DFT results

With HSE06 on r2SCAN geometries, we obtain for an O atom (bonded to 3 In; 2.44 Å from the defect) at an O vacancy (charge +2; the missing O was bonded to 3 In; nearest metals In at 2.1 Å, In at 2.2 Å, In at 2.4 Å, In at 2.8 Å and In at 3.3 Å) in amorphous form of In₂O₃ (remark: such values missed their lab check; a learned potential made the glass) a ¹⁷O NMR quadrupolar coupling parameter C_Q of 6.02 MHz.
Calculations on an O atom (bonded to 1 In and 2 Ga; 3.13 Å from the defect) at interstitial H (charge +1; as a hydroxyl; nearest metals Ga at 2.5 Å, Ga at 2.6 Å, In at 2.8 Å, Ga at 2.8 Å and Ga at 2.8 Å) in amorphous In-Ga oxide (In:Ga = 1:5) with r2SCAN meta-GGA (remark: such values missed their lab check; a learned potential made the glass; includes a lasting rearrangement of the glass) yield a ¹⁷O NMR quadrupolar coupling parameter C_Q of 5.32 MHz and an electric-field-gradient (EFG) asymmetry η of 0.46.
Calculations on an O atom (bonded to 1 In and 3 Zn; to 2 In and 2 Zn without the defect; 2.82 Å from the defect) at an O vacancy (charge 0; the missing O was bonded to 1 In and 2 Zn; nearest metals Zn at 1.7 Å, In at 1.8 Å, Zn at 2.4 Å, In at 3.5 Å and In at 3.5 Å) in amorphous In-Zn-O with In:Zn = 2:1 with LAK on r2SCAN geometries (remark: such values missed their lab check; a learned potential made the glass; includes a lasting rearrangement of the glass) yield a ¹⁷O NMR quadrupolar coupling parameter C_Q of 3.22 MHz.
Calculations on an O atom (bonded to 2 Ga and 1 Zn; to 2 Ga without the defect; 3.54 Å from the defect) at interstitial H (charge -1; as a hydroxyl; nearest metals Ga at 2.3 Å, Ga at 2.5 Å, Ga at 2.5 Å, Ga at 2.9 Å and In at 3.3 Å) in amorphous oxide with a metal composition of In:Ga:Zn = 1:4:1 with LAK on r2SCAN geometries (remark: such values missed their lab check; a learned potential made the glass; metals trap two of the electrons, and in HSE06 such forms are almost never as stable as charge +1; includes a lasting rearrangement of the glass) yield a ¹⁷O NMR quadrupolar coupling parameter C_Q of 4.98 MHz.
Calculations on an O atom (bonded to 2 Ga and 2 Zn at 1.84 to 2.11 Å) in amorphous Ga-Zn oxide (Ga:Zn = 1:2) (defect-free, quenched sample 5) with r2SCAN with semicore states (remark: such values missed their lab check; a learned potential made the glass) yield a ¹⁷O NMR quadrupolar coupling parameter C_Q of 2.01 MHz.
Calculations on an O atom (bonded to 2 In and 1 Ga at 1.96 to 2.13 Å) in amorphous In-Ga-O with In:Ga = 3:1 (quenched structure 8, no defects) with LAK on r2SCAN geometries (remark: such values missed their lab check; a learned potential made the glass) yield a ¹⁷O NMR quadrupolar coupling parameter C_Q of 4.52 MHz.
With LAK on r2SCAN geometries, we obtain for an O atom (bonded to 4 Zn at 1.95 to 2.01 Å) in amorphous In-Zn-O with In:Zn = 1:2 (quenched structure 7, no defects) (remark: such values missed their lab check; a learned potential made the glass) a ¹⁷O NMR quadrupolar coupling parameter C_Q of 2.59 MHz.
With LAK on r2SCAN geometries, we obtain for an O atom (bonded to 3 In at 2.14 to 2.21 Å) in amorphous oxide with a metal composition of In:Ga:Zn = 10:1:1 (quenched structure 7, no defects) (remark: such values missed their lab check; a learned potential made the glass) a ¹⁷O NMR quadrupolar coupling parameter C_Q of 2.22 MHz.
With HSE06 on r2SCAN geometries, we obtain for an O atom (of a hydroxyl; neighbours Zn at 2.00 Å (which has 4 O), In at 2.20 Å (5 O), In at 2.22 Å (5 O); H at 1.009 Å; 1.01 Å from the defect) at an O vacancy holding two H (charge +2; as one H on metal and a hydroxyl; the missing O was bonded to 2 In and 2 Zn; nearest metals Zn at 1.9 Å, In at 2.1 Å, Zn at 2.6 Å, In at 3.0 Å and In at 3.6 Å) in amorphous In-Zn-O with In:Zn = 1:1 (remark: such values missed their lab check; a learned potential made the glass) a ¹⁷O NMR quadrupolar coupling parameter C_Q of -3.64 MHz and an electric-field-gradient (EFG) asymmetry η of 0.42.
Calculations on an O atom (bonded to 2 Ga and 1 Zn at 1.85 to 2.00 Å) in amorphous Ga-Zn-O with Ga:Zn = 1:1 (quenched structure 5, no defects) with r2SCAN with semicore states (remark: such values missed their lab check; a learned potential made the glass; the sign means little, as η is near 1) yield a ¹⁷O NMR quadrupolar coupling parameter C_Q of -3.99 MHz.
With LAK on r2SCAN geometries, we obtain for an O atom (bonded to 3 In and 1 Zn; 3.84 Å from the defect) at interstitial H (charge -1; as H on metal; nearest metals Zn at 1.7 Å, Zn at 1.9 Å, Zn at 2.5 Å, Zn at 2.8 Å and Zn at 3.1 Å) in amorphous oxide with a metal composition of In:Ga:Zn = 2:1:3 (remark: such values missed their lab check; a learned potential made the glass; usually not the lowest form at this charge; includes a lasting rearrangement of the glass) a ¹⁷O NMR quadrupolar coupling parameter C_Q of -2.51 MHz.
With LAK on r2SCAN geometries, we obtain for an O atom (bonded to 1 In and 2 Ga; 2.99 Å from the defect) at an O vacancy holding one H (charge -1; as H on metal; the missing O was bonded to 1 In and 2 Ga; nearest metals Ga at 1.8 Å, In at 2.4 Å, Ga at 2.8 Å, In at 3.4 Å and Ga at 3.5 Å) in amorphous In-Ga-Zn oxide (In:Ga:Zn = 3:2:1) (remark: such values missed their lab check; a learned potential made the glass; it may ionize in a larger cell; metals trap two of the electrons, and in HSE06 such forms are almost never as stable as charge +1) a ¹⁷O NMR quadrupolar coupling parameter C_Q of -4.36 MHz.
With LAK on r2SCAN geometries, we obtain for an O atom (bonded to 3 Ga and 1 Zn; 2.79 Å from the defect) at an O vacancy holding one H (charge +1; as H on metal; the missing O was bonded to 3 Ga and 1 Zn; nearest metals Ga at 1.7 Å, Ga at 2.1 Å, Ga at 2.3 Å, Zn at 2.8 Å and Ga at 3.5 Å) in amorphous Ga-Zn-O with Ga:Zn = 5:1 (remark: such values missed their lab check; a learned potential made the glass) a ¹⁷O NMR quadrupolar coupling parameter C_Q of -2.40 MHz.
Calculations on an O atom (bonded to 2 In and 1 Ga; 3.17 Å from the defect) at an O vacancy holding one H (charge -1; as H on metal; the missing O was bonded to 2 In and 2 Ga; nearest metals Ga at 2.3 Å, In at 2.3 Å, Ga at 2.5 Å, In at 2.7 Å and Ga at 2.8 Å) in amorphous In-Ga-O with In:Ga = 1:1 with HSE06 on r2SCAN geometries (remark: such values missed their lab check; a learned potential made the glass; it may ionize in a larger cell; metals trap two of the electrons, and in HSE06 such forms are almost never as stable as charge +1) yield a ¹⁷O NMR quadrupolar coupling parameter C_Q of 4.99 MHz.
With LAK on r2SCAN geometries, we obtain for an O atom (bonded to 3 In; 3.87 Å from the defect) at an O vacancy (charge +2; the missing O was bonded to 1 In and 2 Ga; nearest metals Ga at 2.6 Å, In at 2.7 Å, In at 2.9 Å, Ga at 2.9 Å and Ga at 3.5 Å) in amorphous In-Ga-O with In:Ga = 2:1 (remark: such values missed their lab check; a learned potential made the glass; includes a lasting rearrangement of the glass) a ¹⁷O NMR quadrupolar coupling parameter C_Q of 4.10 MHz.
With HSE06 on r2SCAN geometries, we obtain for an O atom (bonded to 2 In and 2 Zn; 2.58 Å from the defect) at an O vacancy holding one H (charge -1; as H on metal; the missing O was bonded to 3 In and 1 Zn; nearest metals In at 1.8 Å, In at 2.1 Å, Zn at 2.2 Å, In at 2.3 Å and Ga at 3.2 Å) in amorphous oxide with a metal composition of In:Ga:Zn = 2:1:1 (remark: such values missed their lab check; a learned potential made the glass; it may ionize in a larger cell; metals trap two of the electrons, and in HSE06 such forms are almost never as stable as charge +1) a ¹⁷O NMR quadrupolar coupling parameter C_Q of -2.84 MHz.
With LAK on r2SCAN geometries, we obtain for an O atom (bonded to 3 In and 1 Zn; 3.52 Å from the defect) at interstitial H (charge +1; as a hydroxyl; nearest metals Zn at 2.5 Å, In at 2.6 Å, In at 2.6 Å, In at 3.0 Å and Zn at 3.2 Å) in amorphous In-Zn-O with In:Zn = 5:1 (remark: such values missed their lab check; a learned potential made the glass) a ¹⁷O NMR quadrupolar coupling parameter C_Q of -2.97 MHz.
With LAK on r2SCAN geometries, we obtain for an O atom (bonded to 4 In at 2.05 to 2.31 Å) in amorphous oxide with a metal composition of In:Ga:Zn = 3:1:1 (quenched structure 5, no defects) (remark: such values missed their lab check; a learned potential made the glass) a ¹⁷O NMR quadrupolar coupling parameter C_Q of 1.92 MHz.
With r2SCAN with semicore states, we obtain for an O atom (bonded to 3 Ga and 1 Zn at 1.95 to 2.09 Å) in amorphous Ga-Zn oxide (Ga:Zn = 2:1) (defect-free, quenched sample 5) (remark: such values missed their lab check; a learned potential made the glass) a ¹⁷O NMR quadrupolar coupling parameter C_Q of 1.92 MHz.
Calculations on an O atom (bonded to 3 In and 1 Zn; 3.56 Å from the defect) at an O vacancy with one H 2.7 Å away (charge -1; as H on metal; the missing O was bonded to 1 In, 1 Ga and 1 Zn; the metals nearest to the vacant site are Zn at 1.8 Å, In at 1.8 Å, In at 2.8 Å, In at 2.9 Å and Ga at 3.1 Å) in amorphous In-Ga-Zn oxide (In:Ga:Zn = 4:2:3) with LAK on r2SCAN geometries (remark: such values missed their lab check; a learned potential made the glass; metals trap two of the electrons, and in HSE06 such forms are almost never as stable as charge +1) yield a ¹⁷O NMR quadrupolar coupling parameter C_Q of -2.81 MHz.
With r2SCAN meta-GGA, we obtain for an O atom (bonded to 2 In, 1 Ga and 1 Zn; 2.79 Å from the defect) at an O vacancy with one H 3.7 Å away (charge -1; as H on metal; the missing O was bonded to 4 In; the metals nearest to the vacant site are Ga at 1.7 Å, In at 1.7 Å, In at 1.8 Å, In at 3.2 Å and Zn at 3.6 Å) in amorphous oxide with a metal composition of In:Ga:Zn = 4:1:1 (remark: such values missed their lab check; a learned potential made the glass; it may ionize in a larger cell; metals trap two of the electrons, and in HSE06 such forms are almost never as stable as charge +1) a ¹⁷O NMR quadrupolar coupling parameter C_Q of -1.48 MHz and an electric-field-gradient (EFG) asymmetry η of 0.79.
With LAK on r2SCAN geometries, we obtain for an O atom (bonded to 1 In, 1 Ga and 1 Zn; 3.53 Å from the defect) at an O vacancy holding one H (charge -1; as H on metal; the missing O was bonded to 1 In, 2 Ga and 1 Zn; nearest metals Ga at 1.5 Å, Zn at 1.7 Å, In at 2.4 Å, Ga at 2.5 Å and Ga at 2.9 Å) in amorphous form of InGaZnO₄ (remark: such values missed their lab check; a learned potential made the glass; it may ionize in a larger cell; metals trap two of the electrons, and in HSE06 such forms are almost never as stable as charge +1) a ¹⁷O NMR quadrupolar coupling parameter C_Q of 5.23 MHz.
With r2SCAN meta-GGA, we obtain for an O atom (bonded to 3 Ga; 2.86 Å from the defect) at interstitial H (charge -1; as H on metal; nearest metals Ga at 1.5 Å, Ga at 2.5 Å, Ga at 2.8 Å, Ga at 3.0 Å and Ga at 3.2 Å) in amorphous form of Ga₂O₃ (remark: such values missed their lab check; a learned potential made the glass; usually not the lowest form at this charge; includes a lasting rearrangement of the glass) a ¹⁷O NMR quadrupolar coupling parameter C_Q of 6.67 MHz and an electric-field-gradient (EFG) asymmetry η of 0.38.
With HSE06 on r2SCAN geometries, we obtain for an O atom (bonded to 2 In and 2 Zn; 3.15 Å from the defect) at interstitial H (charge -1; as H on metal; nearest metals Zn at 1.6 Å, In at 1.9 Å, Zn at 2.2 Å, Zn at 3.1 Å and In at 3.2 Å) in amorphous In-Zn-O with In:Zn = 1:5 (remark: such values missed their lab check; a learned potential made the glass; usually not the lowest form at this charge; includes a lasting rearrangement of the glass) a ¹⁷O NMR quadrupolar coupling parameter C_Q of -3.39 MHz.
Calculations on an O atom (bonded to 2 In and 1 Ga at 1.79 to 2.17 Å) (the lower in coupling of 2 such) in amorphous In-Ga-O with In:Ga = 1:2 (quenched structure 3, no defects) with LAK on r2SCAN geometries (remark: such values missed their lab check; a learned potential made the glass) yield a ¹⁷O NMR quadrupolar coupling parameter C_Q of -3.55 MHz.
Calculations on an O atom (bonded to 3 In and 1 Zn; 2.71 Å from the defect) at two interstitial H from a split H2 (charge 0; as one H on metal and a hydroxyl; the metals nearest to either H are In at 1.9 Å, Zn at 2.4 Å, Zn at 2.4 Å, Zn at 2.5 Å and Zn at 2.5 Å) in amorphous oxide with a metal composition of In:Ga:Zn = 2:1:2 with r2SCAN meta-GGA (remark: such values missed their lab check; a learned potential made the glass) yield a ¹⁷O NMR quadrupolar coupling parameter C_Q of 2.98 MHz and an electric-field-gradient (EFG) asymmetry η of 0.58.
With LAK on r2SCAN geometries, we obtain for an O atom (bonded to 1 Ga and 2 Zn; 3.76 Å from the defect) at an O vacancy (charge +2; the missing O was bonded to 4 Zn; nearest metals Zn at 1.9 Å, Zn at 2.0 Å, Zn at 2.3 Å, Zn at 2.4 Å and Ga at 2.9 Å) in amorphous Ga-Zn-O with Ga:Zn = 1:5 (remark: such values missed their lab check; a learned potential made the glass) a ¹⁷O NMR quadrupolar coupling parameter C_Q of 3.34 MHz.
Calculations on an O atom (neighbours In at 2.03 Å (which has 5 O), In at 2.05 Å (5 O), In at 2.08 Å (5 O); 3.04 Å from the defect) at interstitial H (charge -1; as H on metal; nearest metals Zn at 1.7 Å, Zn at 1.9 Å, In at 2.3 Å, Zn at 2.5 Å and Zn at 3.1 Å) in amorphous oxide with a metal composition of In:Ga:Zn = 5:1:6 with LAK on r2SCAN geometries (remark: such values missed their lab check; a learned potential made the glass; usually not the lowest form at this charge; includes a lasting rearrangement of the glass) yield a ¹⁷O NMR quadrupolar coupling parameter C_Q of 4.10 MHz and an electric-field-gradient (EFG) asymmetry η of 0.31.
Calculations on an O atom (bonded to 2 Ga and 2 Zn; 3.48 Å from the defect) at interstitial H (charge -1; as a hydroxyl; nearest metals Zn at 2.4 Å, Ga at 2.4 Å, In at 2.7 Å, Zn at 2.8 Å and Zn at 2.8 Å) in amorphous oxide with a metal composition of In:Ga:Zn = 1:3:2 with LAK on r2SCAN geometries (remark: such values missed their lab check; a learned potential made the glass; metals trap two of the electrons, and in HSE06 such forms are almost never as stable as charge +1) yield a ¹⁷O NMR quadrupolar coupling parameter C_Q of 2.87 MHz.
With r2SCAN with semicore states, we obtain for an O atom (bonded to 1 Ga and 2 Zn at 1.82 to 1.94 Å) in amorphous oxide with a metal composition of In:Ga:Zn = 1:1:2 (quenched structure 7, no defects) (remark: such values missed their lab check; a learned potential made the glass) a ¹⁷O NMR quadrupolar coupling parameter C_Q of 5.45 MHz.
With LAK on r2SCAN geometries, we obtain for an O atom (bonded to 1 In, 1 Ga and 1 Zn; 3.93 Å from the defect) at interstitial H (charge -1; as H on metal; nearest metals Zn at 1.7 Å, In at 1.9 Å, Zn at 2.6 Å, In at 3.2 Å and In at 3.3 Å) in amorphous In-Ga-Zn oxide (In:Ga:Zn = 5:1:3) (remark: such values missed their lab check; a learned potential made the glass; usually not the lowest form at this charge; includes a lasting rearrangement of the glass) a ¹⁷O NMR quadrupolar coupling parameter C_Q of 4.07 MHz.